Q: What does a fit to the RPA's screening (on r²SCAN's bands) give for BiCuO2 (P2_1/m)?
A: The inverse range of the screening is 1.28 Å⁻¹.

Q: What does a fit to the RPA's screening (on r²SCAN's bands) give for BCuS2 (I-42d)?
A: The inverse range of the screening is 1.39 Å⁻¹.